First-principles data

RuOs3AlSi3 (space group R3) by DFT (r2SCAN) → density 12.14 g/cm³, energy above competing phases 32 meV/atom, cohesive energy 6.50 eV/atom, states at Fermi level 0.40 per eV per atom
CoThH₄ (space group #11), without spin polarization by DFT (r2SCAN) → density 8.85 g/cm³, cohesive energy 3.75 eV/atom, states at Fermi level 0.279 per eV per atom
BaCu2Al (space group R-3m) by DFT (r2SCAN) → density 5.27 g/cm³, energy above competing phases -19 meV/atom, cohesive energy 3.58 eV/atom, states at Fermi level 0.47 per eV per atom
V-phase AlSc₂Si₂ by DFT (r2SCAN) → density 3.32 g/cm³, energy above competing phases -24 meV/atom, cohesive energy 4.93 eV/atom, states at Fermi level 0.30 per eV per atom